Computed values

[r2SCAN] Ta₄ZnGeC₂ (space group P-6m2): absorption cross section per particle volume (C_abs/V) for a small sphere immersed in water, 400 to 700 nm = 14 μm²/μm³, absorption cross section per particle volume (C_abs/V) for a small sphere immersed in water, 700 to 1350 nm = 4.7 μm²/μm³
[r2SCAN] CaAu₂In₅ (space group Immm): absorption cross section per particle volume (C_abs/V) for a small sphere immersed in water, 400 to 700 nm = 11 μm²/μm³, absorption cross section per particle volume (C_abs/V) for a small sphere immersed in water, 700 to 1350 nm = 3.0 μm²/μm³
[r2SCAN] ScRhAuZn (space group I-4m2): absorption cross section per particle volume (C_abs/V) for a small sphere immersed in water, 400 to 700 nm = 15 μm²/μm³, absorption cross section per particle volume (C_abs/V) for a small sphere immersed in water, 700 to 1350 nm = 4.7 μm²/μm³
[r2SCAN] Ti₅FeCo₄ (space group P4/mmm): absorption cross section per particle volume (C_abs/V) for a small sphere immersed in water, 400 to 700 nm = 8.1 μm²/μm³, absorption cross section per particle volume (C_abs/V) for a small sphere immersed in water, 700 to 1350 nm = 5.5 μm²/μm³
[r2SCAN] MgZn14Ga (space group Amm2): absorption cross section per particle volume (C_abs/V) for a small sphere immersed in water, 400 to 700 nm = 4.2 μm²/μm³, absorption cross section per particle volume (C_abs/V) for a small sphere immersed in water, 700 to 1350 nm = 2.1 μm²/μm³
[r2SCAN] Rh₅Zn (space group Cmmm): absorption cross section per particle volume (C_abs/V) for a small sphere immersed in water, 400 to 700 nm = 8.6 μm²/μm³, absorption cross section per particle volume (C_abs/V) for a small sphere immersed in water, 700 to 1350 nm = 1.9 μm²/μm³
[r2SCAN] LaMn₂C₂ (space group I4/mmm): absorption cross section per particle volume (C_abs/V) for a small sphere immersed in water, 400 to 700 nm = 19 μm²/μm³, absorption cross section per particle volume (C_abs/V) for a small sphere immersed in water, 700 to 1350 nm = 6.2 μm²/μm³
[r2SCAN] ZrNbGe2Sb2 (space group P4mm): absorption cross section per particle volume (C_abs/V) for a small sphere immersed in water, 400 to 700 nm = 7.2 μm²/μm³, absorption cross section per particle volume (C_abs/V) for a small sphere immersed in water, 700 to 1350 nm = 3.6 μm²/μm³